Computed values

At the DD-r²SCAN level, Re on Ga's site in InGaZnO4 (P2/m) (with its cations ordered, in its lowest form at each charge) (remark: not checked against measurements) shows an Ω$_{rel}$ for q = +2 with E$_F$ at the valence-band maximum of 10.7 Å^3 and a ΔV$_{rel}$ (q = +2, E$_F$ = E$_C$) of 18.1 Å^3.

According to ωB97M(2)//PBE0-D3(BJ), the gas-phase reaction HfCp(NMe2)3 + H2O → HfCp(NMe2)2(OH) + HNMe2 (remark: not checked against measurements; the reactants first form a complex; the barrier from the reactants' complex may be much higher) has an apparent enthalpy barrier of the single step at 298 K, relative to infinitely separated reactants of -10.5 kJ/mol.

According to r²SCAN, polar o-Hf$_{0.5}$Zr$_{0.5}$O$_2$ with 6.25% of the cations replaced by La and 1.56% of the O sites left vacant as compensation (clamped to the polar phase's (111) plane at +1% biaxial strain, in its own lowest orientation, one quasi-random Hf15Zr15La2O63 cell) (remark: not checked against measurements) has a smallest of the three pseudocubic lattice parameters of 5.101 Å, a pseudocubic lattice parameter b$_{pc}$, with a$_{pc}$ ≤ b$_{pc}$ ≤ c$_{pc}$ of 5.142 Å and a long-axis lattice parameter of the pseudocubic cell of 5.318 Å.

According to r²SCAN+rVV10, the reaction O-H* + SiH2(NEt2)2 → O-SiH2(NEt2)* + HNEt2 (first ligand exchange) on hydroxylated ZrO$_2$ (monoclinic) (-111), 4.5 bridging OH/nm^2 (1.33 nm² cell) has a zero-point energy correction to the activation energy from the adsorbed state of -0.09 eV, a zero-point energy correction to the transition-state energy relative to the separated reactants of 0.01 eV, a zero-point vibrational contribution to ΔE$_{ads}$ in the pre-reaction state of 0.09 eV and a zero-point energy correction to the reaction energy from the separated reactants to the separated products of 0.04 eV.

At the ωB97M-V//ωB97X-D3(BJ) level, gaseous IrF(NH2) (name: amidofluoroiridium) (remark: not checked against measurements) shows a VDE of the anion of 2.18 eV.

According to ωB97M-V/SMD//B3LYP-D4, the aqueous-phase oxidation of Si(OH)$_3$-SiH$_3$ (a model cluster for silicon) by HO$_2$⁻ at the Si-Si bond (1 further explicit water, etchant at 1 mol/L, multistep oxidation) (remark: this method missed its lab check; with so few waters the separated reactants lie too high, so the etchant seems too reactive) has a Gibbs free energy barrier at 25 °C (largest rise from the reactants or any preceding minimum) of 28.7 kJ/mol and a per-bond log10 TST rate (rate in s⁻¹) for 1 M etchant at T = 25 °C of 7.8.

At the PBEsol + Boltzmann transport with a constant relaxation time level, ScGe$_2$ (Cmcm, orthorhombic) (r2SCAN structure, axes c < a < b) (remark: the same calculation in r2SCAN missed its lab check on Hall coefficients for a constant mean free path; a component's sign depends on the scattering that is assumed; so anisotropic that a polycrystal's value can lie far from the mean) shows an ordinary R$_H$ (B ∥ a, B → 0, 295 K) of 0.150 ×10⁻¹⁰ m³/C, a weak-field ordinary Hall coefficient at 295 K with the magnetic field along the b axis of -0.531 ×10⁻¹⁰ m³/C, a low-field ordinary Hall coefficient R$_H$ at 295 K for B ∥ c of 1.13 ×10⁻¹⁰ m³/C and an ordinary R$_H$ at 295 K (low-field limit, directional average, negative if electron-like) of 0.251 ×10⁻¹⁰ m³/C.

At the r²SCAN+rVV10 level, Pd(acac)2 adsorbed on bare Cu(111) (coverage 0.67 per nm², intact) shows a net atoms-in-molecules (Bader) charge on the adsorbate of -0.05 e and an adsorbate-induced work-function shift, Δφ of -1.15 eV.

At the r²SCAN level, Cu at the Σ3 (112) symmetric tilt boundary with a [1-10] tilt axis in fcc iridium (1.38 solute atoms per nm²) (remark: this method missed its lab check) shows a lowest segregation energy E$_{seg}$,min with respect to the most stable solute site in bulk Ir (negative if bound) of -0.22 eV.

According to optB88-vdW//rev-vdW-DF2, the reaction (EtCp)* + O* → cyclo[C(CHCH3)CHCHCHCH]* + OH* on Mo(110) (remark: the same calculation in rev-vdW-DF2 missed its lab check) has an E$_{TS}$ − E$_{IS}$, with the reactants adsorbed separately as the initial state of 1.19 eV.

According to r²SCAN-D4/SMD//B3LYP-D4, water attack facilitated by H$_3$PO$_4$(aq) on the SiN_x model cluster SiF$_3$-NHSiH$_3$ with rupture of the Si–N bond (3 further explicit waters, etchant at 1 mol/L, associative path) (remark: this method missed its lab check; the change with temperature is unreliable; ωB97M-V's Si-N barriers are far below those from measured etch rates) has a per-bond log10 TST rate (rate in s⁻¹) for 1 M etchant at T = 80 °C of 6.9 and a per-bond log10 TST rate (rate in s⁻¹) for 1 M etchant at T = 160 °C of 7.0.

According to transition-state theory with Eckart tunneling on r²SCAN-D4//ωB97X-D3(BJ), the gas-phase addition RuO4 + CH3OH → RuO2(OHCH2O)(OH) (remark: not checked against measurements; spin-contaminated; may be far slower at low pressure) has a log₁₀ of the rate coefficient in cm³ molecule⁻¹ s⁻¹ at 100 °C in the high-pressure limit of -18.8, a log₁₀ of the rate coefficient in cm³ molecule⁻¹ s⁻¹ at 200 °C in the high-pressure limit of -17.5, a log₁₀ of the rate coefficient in cm³ molecule⁻¹ s⁻¹ at 300 °C in the high-pressure limit of -16.7 and a log₁₀ of the rate coefficient in cm³ molecule⁻¹ s⁻¹ at 400 °C in the high-pressure limit of -16.0.

According to r²SCAN+rVV10//rev-vdW-DF2, the reaction Rh(CH2CHCH2)(CO)* → Rh(CH2CHCH2)* + CO* on Rh(111) (remark: the same calculation in rev-vdW-DF2 missed its lab check; an earlier saddle may be higher; the slab's lower magnetic state isn't used) has an intrinsic activation energy of the surface step, from the adsorbed reactant of 0.20 eV.

At the r²SCAN level, substitutional Ge_(1−x)Sb_x (Fd-3m, x = 3.12%, [Sb] = 1.4×10²¹ cm⁻³) (periodic array of neutral dopants, at the undoped r2SCAN lattice, no spin-orbit coupling, conduction band edge taken at L) (remark: not checked against measurements) shows an electron–dopant scattering potential (rms matrix element × cell volume) for states 1.11 Å⁻¹ apart and 0.03 eV from the band edge of 10 eV Å³.

According to r²SCAN+rVV10, one Ar atom in a-SiOCN containing 11 at.% H (Si$_{40}$O$_{40}$N$_{18}$C$_{10}$H$_{14}$ cell) (at one cell's bottleneck, in a ring of 9 Si, 2 C, 4 N and 3 O atoms, centred 1.92 Å from the nearest atom of the undisturbed glass, closest contact Ar to H 2.41 Å) (remark: not checked against measurements; the glass is a bond-switching model) has an activation energy for permeation, from the gas phase to the top of the easiest path through the glass of 1.20 eV, an overall diffusion barrier along the optimal minimum-energy path (MEP) through the glass, referenced to the lowest-energy site of 1.48 eV and a zero-point contribution to the permeation barrier of 0.03 eV.

At the r²SCAN+rVV10 level, atomic N adsorbed on Si(100)-(2×1), with one H on each dimer atom (coverage 0.85 per nm²) (remark: the gap nearly closes, so it's sensitive to the cell and method; a bond of the surface opens) shows a net atoms-in-molecules (Bader) charge on the adsorbate of -1.98 e, an adsorption-induced vacuum level shift of 0.31 eV and an absolute value of the Hirshfeld magnetic moment on the adsorbate of 0.38 Bohr magnetons.

According to r²SCAN+rVV10//rev-vdW-DF2, the reaction HI* + O* → OH* + I* on Si-terminated NbSi2(10-12) (remark: not checked against measurements; the surface itself rearranges) has a reaction energy E$_{rxn}$, non-interacting separate adsorbates of -1.32 eV.

At the r²SCAN+rVV10 level, tetragonal (P42/nmc) ZrO2 with Ba on 3.12% of the cation sites and compensating vacancies on 1.56% of the O sites (clamped to the polar phase's (111) plane at -1% biaxial strain, in its own lowest orientation, one quasi-random Zr31BaO63 cell) shows an average QTAIM atomic charge of Ba of 1.53 e, an average QTAIM atomic charge of Zr of 2.69 e and an average QTAIM atomic charge of O of -1.35 e.

According to r²SCAN+rVV10, an N atom (in F2N; bonded to 2 F, and to C of the surface) of reacted NF3 (split into CH3F2N (with CH3 from the slab, with no bond to the surface) and F (on Si)) on low-cristobalite SiO$_2$(101) with surface Si–CH$_3$ species at an areal density of 4.9 nm⁻² (coverage 0.61 per nm²) (remark: other products may be lower) has a shortest N–F bond length of 1.41 Å, a longest N-F bond distance of 1.43 Å, a d(N–C_surf) of 1.46 Å and a height along the surface normal, measured from the adsorbate-free slab's topmost heavy atom of 0.7 Å.

At the GGA-PBEsol level, an Ag dopant on a Mg site in MgO (charge -1) shows an isotropic on-site force constant of Ag of 7.9 eV/Å².

According to HSE, HfO$_2$ (polar orthorhombic, Pca2_1) co-doped with Gd on 6.25% and Sc on 6.25% of cation sites, with charge-compensating vacancies on 3.12% of the O sublattice (stress-free, one quasi-random Hf28Gd2Sc2O62 cell, single domain, axis 1 the long one and 3 along the polarization as counted from fluorite) (remark: not checked against measurements) has a piezoelectric modulus e$_{33}$ of -1.02 C m⁻², a piezoelectric modulus e$_{31}$ of -1.24 C m⁻², a piezoelectric modulus e$_{32}$ of -1.21 C m⁻², a piezoelectric modulus e$_{15}$ of -0.13 C m⁻² and a piezoelectric modulus e$_{24}$ of 0.50 C m⁻².

At the CCSD(T)//PBE0-D3(BJ) level, the gas-phase reaction SnH3(NMe2) → SnH2(NMe2) + H shows a ΔH$_{diss}$(298 K) of the bond of 300.6 kJ/mol.

At the ωB97M-V/SMD//B3LYP-D4 with no outer waters level, [Mn(OH)(H$_2$O)$_5$]⁺(aq) (octahedral, sextet) shows a highest occupied MO energy of -8.683 eV, an E$_{LUMO}$ (possibly a diffuse state) of 0.419 eV, a continuum solvation energy of -358.9 kJ/mol and a dipole moment μ about the centre of mass of 7.90 D.

According to r²SCAN+rVV10, the reaction SiCl3CH3(g) → SiCl2CH3* + Cl* (dissociative adsorption) at two neighbouring top atoms (bare Si and bare Si) on 4H-SiC(0001) with H on all other sites (0.98 nm² cell) (remark: not checked against measurements; its electronic state is in doubt) has an energy of reaction, from isolated reactants to product of -2.57 eV.

At the ωB97M-V//ωB97X-D3(BJ) level, the reaction Ge(OH)(g) → Ge(g) + OH(g) (remark: not checked against measurements; an atom's spin-orbit lowering may be too small) shows a bond cleavage energy at 0 K of 4.21 eV.

At the RPBE level, Al impurity at the coincidence-matched Ir(111)/Ta(110) (bcc) heterointerface (one solute atom per 0.77 nm², matched at 6:5 surface cells, rotated by 19.5°, Ta strained by 0.8% and -1.3%) (remark: the same calculation in r2SCAN missed its lab check; an idealized interface, with no sites tried inside the Ta; the conductor would break within itself first) shows a Rice-Wang change in work of separation per solute atom, solute on the Ir fracture surface (negative if embrittling) of -0.27 eV.

At the r²SCAN-D4//ωB97X-D3(BJ) level, the product complex of the gas-phase ligand exchange Si(CH3)3(N(CH3)2) + Zn(C2H5)2 → Si(CH2CH3)(CH3)2(N(CH3)2) + Zn(C2H5)(CH3) (singlet) (remark: not checked against measurements) shows an enthalpy relative to the separated reactants at 298 K of -45.7 kJ/mol.

At the RPBE level, an isolated Ir adatom on Ta(110) (remark: the same calculation in r2SCAN+rVV10 missed its lab check on metal adatoms) shows an adatom binding energy relative to the free atom (negative = bound) of -7.631 eV.

According to r²SCAN-D4/SMD//B3LYP-D4, the silicon nitride wet-etch step in which aqueous H$_3$O⁺ breaks the Si-N bond of the model cluster Si(NH$_2$)(OH)$_2$-N(SiH$_3$)$_2$ by acid hydrolysis (3 further explicit waters, etchant at 1 mol/L, associative path) (remark: this method missed its lab check) has a G$_{rel}$ of the 4th TS (Si–N bond-breaking step, 25 °C, separated reactants as reference) of -5.1 kJ/mol and a relative Gibbs energy of the post-reaction complex (25 °C, separated reactants as zero) of -34.7 kJ/mol.

At the r²SCAN level, Cl migration by the interstitial mechanism in ScAl (Pm-3m) (at the highest saddle for diffusion in three dimensions, Cl next to 1 Al and 2 Sc, host Al displaced off the lattice sites) shows a net Bader charge of chlorine of -1.25 e and a V$_{Bader}$(Cl) of 20.3 Å^3.

At the r²SCAN level, interstitial hydrogen in amorphous indium gallium zinc oxide (In:Ga:Zn = 2:3:1) (Fermi level at the conduction band minimum, against ½H2) (remark: a learned potential made the glass; the activation energy is too high, to judge by measurements) shows a sample-to-sample standard deviation of the sum of the lowest formation energy and the long-range migration barrier, charge state +1 of 0.11 eV.

According to LC-ωPBE-D3(BJ)/SMD//B3LYP-D4, the aqueous cleavage of the Si-Si bond of SiH2-Si on an edge of a ten-atom cage cut from silicon and capped with H, as on a (100) face (a cluster model of silicon) by HF (3 further explicit waters, etchant at 1 mol/L, direct path with no adduct) (remark: this method missed its lab check; the change with temperature is unreliable) has a per-bond log10 TST rate (rate in s⁻¹) for 1 M etchant at T = 80 °C of -6.4.